Simulation summary

At the r2SCAN level, substitutional S on the Ru sublattice at the Σ7 (321)/[-111] STGB in CsCl-type RuAl (one Ru atom replaced by solute per 1.00 nm² of GB, 1.3 Å from the boundary plane) (remark: not checked against measurements; the solute relaxes over 1 Å off that site) shows a segregation energy from a substitutional site in bulk RuAl (negative if bound) of -1.04 eV.